Calculated properties

| Compound | Case | Method | Si-B Wiberg bond order (bond to the leaving group) | Intrinsic atomic orbital charge on the central Si [e] | Intrinsic atomic orbital charge on the leaving B [e] | Si-O Wiberg bond order (forming bond) |
|---|---|---|---|---|---|---|
| the transition state in the aqueous oxidation of the Si-B bond of SiH2(OH)-BH3⁻ (a cluster model of boron-doped silicon) by peracetic acid with HF | 3 further explicit waters, etchant at 1 mol/L, its parts already together, one-step oxidation; at this point: Si-O forms, B-O forms, Si-B breaks and O-O breaks | ωB97M-V/SMD//B3LYP-D4 | 0.89 | 0.97 | -0.71 | 0.16 |